Crystal  Symmetry  System  Theory  Result
SbAsP6  R3  -  r2SCAN+D4  heat of formation 0.09 eV/atom
RhAuCu4  F-43m  -  vdW-DF-cx  heat of formation 0.06 eV/atom
AuCuInGaTe$_2$Se$_2$  #1  -  DFT (PBEsol)  S-wave velocity of the polycrystalline material 1.760 km/s; Debye temperature derived from elastic moduli 196.9 K
SnTl$_2$Se$_2$O$_8$  #166  -  TM  hole effective mass (harmonic mean over directions) 2.771 m₀
TlAsSe₂  R3m, No. 160  -  DFT (PBEsol)  lowest Γ-point phonon frequency excluding acoustic modes (imaginary reported as negative) 49.83 cm⁻¹
Ga2NAs  P3m1  -  rMS-RPBEl  electronic DOS in a window of about ±0.2 eV centered on the Fermi energy 0.139 states/eV per atom
In3Ga2As4Sb  R3m  +1% biaxial strain in the (0001) plane  MACE-MPA-0 (machine-learned potential)  strain-induced change in total energy 1.640 meV atom⁻¹; avg. in-plane stress (+ = tension) 0.908 GPa
BaPtWO$_6$  #149  -  r2SCAN+D3(BJ)  calculated direct gap E$_g$,dir 2.148 eV
D022 vanadium trialuminide  -  biaxial ε$_∥$ = +1%, (110) plane  DFT-LDA  lowest Γ-point phonon frequency excluding acoustic modes (imaginary reported as negative) 216.6 cm⁻¹
CsLiMgO2  C2/m  -  DFT (PBEsol)  lowest Γ-point phonon frequency excluding acoustic modes (imaginary reported as negative) 34.65 cm⁻¹
CdSnPAs  #160  -  r2SCAN+D3(BJ)-ATM  electronic DOS in a window of about ±0.2 eV centered on the Fermi energy 0.053 states/eV per atom
Mg3PCl3  Pm  -  DFT (PBEsol)  electron band mass 0.33 m₀